Simulation summary

* Ag(111) on BaF2(111) (fluorite structure): r²SCAN+rVV10 vertical distance across the interface 2.63 Å
* SrRuO3 (100) on Cu3TaS4 (110): r²SCAN+rVV10 (remark: this method failed a lab check: work of separation) separation work 1.44 J/m2
* O interstitial at the TiSi/Si interface with TiSi(101) ∥ Si(001), 1.69×10¹⁴/cm²: HSE06 (remark: another sort of site lies lower; an idealized interface; the same calculation in r2SCAN failed its lab check) barrier height for electrons (ΦB,n) 0.52 eV, p-type Schottky barrier height 0.64 eV
* BiFeO3 (11-20)/CaTiO3 (001) heterointerface: r²SCAN+rVV10 with HSE06 band edges valence-band edge of BiFeO3 above that of CaTiO3 0.98 eV, conduction-band edge of BiFeO3 above that of CaTiO3 0.43 eV